monoclinic hafnium oxide, Hf-site Ta paired with Hf-site La (TaHf–LaHf), charge -1, spin 1/2, about C1 symmetry, nucleus: O with 1 Ta at 2.04 Å and 2 Hf at 2.08 to 2.13 Å, 2.04 Å from the atom with the most spin | r2SCAN on HSE06 geometries (remark: in a test radical the isotropic part was over 25% off the all-electron value) | isotropic ¹⁷O hyperfine coupling a: -0.28 MHz | axial ¹⁷O hyperfine coupling b (A∥ = a + 2b): -3.13 MHz
monoclinic zirconia (P2₁/c), Zr-site Y paired with Zr-site Ta (YZr–TaZr), charge -1, spin 1/2, about C1 symmetry, nucleus: O with 1 Zr at 2.01 Å, 1 Ta at 2.03 Å and 1 Y at 2.29 Å, 2.03 Å from the atom with the most spin | PBEsol on HSE06 geometries | isotropic ¹⁷O hyperfine coupling a: 4.68 MHz | axial ¹⁷O hyperfine coupling b (A∥ = a + 2b): -1.83 MHz | quadrupole coupling eQVzz/h of ¹⁷O: -1.52 MHz | net spin on the atom (in its Voronoi cell): 0.030 electrons
HZO (HfZrO₄) (Pc), O-site C paired with O-site C (CO–CO), polar orthorhombic phase, Hf and Zr in alternate (001) planes, charge -1, spin 1/2, on the O site with 2 Hf and 2 Zr at a mean 2.19 Å and the O site with 2 Hf and 2 Zr at a mean 2.19 Å, about C1 symmetry, nucleus: O with 2 Hf at 2.06 to 2.13 Å and 1 Zr at 2.16 Å, 4.56 Å from the atom with the most spin | HSE06 (remark: this charge is never the stable one) | isotropic ¹⁷O hyperfine coupling a: -6.53 MHz | axial ¹⁷O hyperfine coupling b (A∥ = a + 2b): -1.20 MHz | quadrupole coupling eQVzz/h of ¹⁷O: 1.81 MHz | field-gradient asymmetry η: 0.39 | net spin on the atom (in its Voronoi cell): 0.008 electrons | net s spin on the atom (in its PAW sphere): 0.001 electrons
hexagonal La2O3 (P-3m1), Fe on La's site, charge +3, spin 2, about C1 symmetry, nucleus: O with 1 Fe at 1.73 Å and 3 La at 2.65 to 2.79 Å, 1.73 Å from the atom with the most spin | PBEsol on HSE06 geometries (remark: this charge is never the stable one; a lower, rearranged state exists; not a gapped ground state in this method) | isotropic ¹⁷O hyperfine coupling a: -7.29 MHz | axial ¹⁷O hyperfine coupling b (A∥ = a + 2b): -4.78 MHz | net spin on the atom (in its Voronoi cell): 0.189 electrons
α-alumina (R-3c), Al-site Si paired with O-site N (SiAl–NO), charge -1, spin 1/2, about C1 symmetry, nucleus: O with 3 Al at 1.77 to 1.89 Å, 2.49 Å from the atom with the most spin | PBEsol on HSE06 geometries (remark: this charge is never the stable one) | isotropic ¹⁷O hyperfine coupling a: -98.2 MHz | axial ¹⁷O hyperfine coupling b (A∥ = a + 2b): -11.9 MHz | quadrupole coupling eQVzz/h of ¹⁷O: 2.61 MHz | net spin on the atom (in its Voronoi cell): 0.097 electrons
magnesium oxide (MgO), O-site F paired with Mg-site B (FO–BMg), charge -1, spin 1/2, about Cs symmetry, nucleus: O with 5 Mg at 1.95 to 2.05 Å, 2.82 Å from the atom with the most spin | HSE06 | isotropic ¹⁷O hyperfine coupling a: -49.0 MHz | axial ¹⁷O hyperfine coupling b (A∥ = a + 2b): -5.53 MHz | quadrupole coupling eQVzz/h of ¹⁷O: 1.89 MHz | field-gradient asymmetry η: 0.04 | net spin on the atom (in its Voronoi cell): 0.050 electrons | net s spin on the atom (in its PAW sphere): 0.005 electrons
α-quartz SiO2 (P3221), Mg on Si's site next to S on O's site, charge -1, spin 1/2, about C1 symmetry, nucleus: O with 2 Si at 1.61 Å, 3.45 Å from the atom with the most spin | PBEsol on HSE06 geometries | isotropic ¹⁷O hyperfine coupling a: -2.08 MHz | axial ¹⁷O hyperfine coupling b (A∥ = a + 2b): -0.77 MHz | quadrupole coupling eQVzz/h of ¹⁷O: -5.17 MHz | net spin on the atom (in its Voronoi cell): 0.007 electrons
beta-Ga2O3 (C2/m), Ag on Ga's site, charge 0, spin 1, on the Ga site with 6 O at a mean 2.00 Å, about Cs symmetry, nucleus: O with 2 Ga at 1.81 to 1.82 Å and 1 Ag at 2.08 Å, 2.08 Å from the atom with the most spin | r2SCAN on HSE06 geometries (remark: in a test radical the isotropic part was over 25% off the all-electron value) | isotropic ¹⁷O hyperfine coupling a: -48.2 MHz | axial ¹⁷O hyperfine coupling b (A∥ = a + 2b): -11.8 MHz
hexagonal germanium dioxide, Ge-site Y paired with O-site N (YGe–NO), charge 0, spin 1, about C1 symmetry, nucleus: O with 2 Ge at 1.75 Å, 3.17 Å from the atom with the most spin | r2SCAN on HSE06 geometries (remark: in a test radical the isotropic part was over 25% off the all-electron value) | isotropic ¹⁷O hyperfine coupling a: -3.82 MHz | axial ¹⁷O hyperfine coupling b (A∥ = a + 2b): -1.04 MHz
cubic yttrium oxide (Ia-3), Y-site Bi (BiY), charge -3, spin 1/2, on the Y site with 6 O at a mean 2.28 Å, about C1 symmetry, nucleus: O with 3 Y at 2.10 to 2.27 Å, 3.2 Å from the atom with the most spin | PBEsol on HSE06 geometries (remark: this charge is never the stable one) | isotropic ¹⁷O hyperfine coupling a: -7.80 MHz | axial ¹⁷O hyperfine coupling b (A∥ = a + 2b): -4.14 MHz | quadrupole coupling eQVzz/h of ¹⁷O: -1.26 MHz | net spin on the atom (in its Voronoi cell): 0.041 electrons